Compound	Space group	System	Method	Result
Ca₂CoPO₆	No. 225	-	MACE-MPA-0 (machine-learned potential)	bulk modulus B0 147 GPa
YScO₄ (yttrium scandium oxide)	No. 8	+1% (001) biaxial strain, out-of-plane dimension fixed	rSCAN	calculated direct gap Eg,dir 4.072 eV